First-principles data

Q: What does G0W0@ωB97X-D3(BJ)//ωB97X-D3(BJ) give for gaseous PbMe (name: methyllead) (remark: not checked against measurements)?
A: The IE of occupied level 7, numbered from the top with degenerate levels merged is 21.7 eV.

Q: What does G0W0@ωB97X-D3(BJ)//ωB97X-D3(BJ) give for gaseous GaMe(OiPr) (name: isopropoxo(methyl)gallium) (remark: not checked against measurements)?
A: The IE of occupied level 7, numbered from the top with degenerate levels merged is 12.7 eV, the IE of occupied level 8, numbered from the top with degenerate levels merged is 13.9 eV, the IE of occupied level 9, numbered from the top with degenerate levels merged is 14.0 eV, the IE of occupied level 10, numbered from the top with degenerate levels merged is 14.1 eV, the IE of occupied level 11, numbered from the top with degenerate levels merged is 14.1 eV and the IE of occupied level 12, numbered from the top with degenerate levels merged is 14.7 eV.

Task: estimate the G0W0@ωB97X-D3(BJ)//ωB97X-D3(BJ) result for gaseous Ti(NEtMe) (name: (ethylmethylamido)titanium) (remark: not checked against measurements; a ground state's spin is unsure).
Answer: IE of occupied level 7, numbered from the top with degenerate levels merged 12.6 eV, IE of occupied level 8, numbered from the top with degenerate levels merged 13.4 eV, IE of occupied level 9, numbered from the top with degenerate levels merged 14.3 eV, IE of occupied level 10, numbered from the top with degenerate levels merged 14.9 eV, IE of occupied level 11, numbered from the top with degenerate levels merged 15.3 eV and IE of occupied level 12, numbered from the top with degenerate levels merged 15.7 eV

Task: estimate the G0W0@ωB97X-D3(BJ)//ωB97X-D3(BJ) result for gaseous HfCl4(thf) (name: tetrachloro(tetrahydrofuran)hafnium) (remark: not checked against measurements).
Answer: IE of occupied level 7, numbered from the top with degenerate levels merged 12.5 eV, IE of occupied level 8, numbered from the top with degenerate levels merged 12.9 eV, IE of occupied level 9, numbered from the top with degenerate levels merged 13.2 eV, IE of occupied level 10, numbered from the top with degenerate levels merged 13.4 eV, IE of occupied level 11, numbered from the top with degenerate levels merged 13.5 eV and IE of occupied level 12, numbered from the top with degenerate levels merged 13.8 eV